| Crystal | Space group | Method | Result |
|---|---|---|---|
| Au₈In₃Sn intermetallic | Cm, No. 8 | r2SCAN | states at Fermi level with spin-orbit coupling 0.35 per eV per atom |
| CaZr₂Zn₃ intermetallic | P4/mmm, No. 123 | r2SCAN | formation energy -0.3 eV per atom |
| SrInGa intermetallic | C2/m, No. 12 | r2SCAN | quadrupole coupling size (In) 62.8 MHz; highest NQR line (In) 10.2 MHz; field gradient Vzz (Ga) -0.76 ×10²¹ V/m²; field gradient's asymmetry (Ga) 0.00; quadrupole coupling size (Ga) 3.14 MHz; highest NQR line (Ga) 1.57 MHz |
| Cl₃O₆Pr₃U | P6₃/m, No. 176 | r2SCAN | mean Bader basin volume (Pr) 17.1 Å³; mean Bader basin volume (U) 14.0 Å³; mean Bader basin volume (O) 12.4 Å³; mean Bader basin volume (Cl) 25.9 Å³ |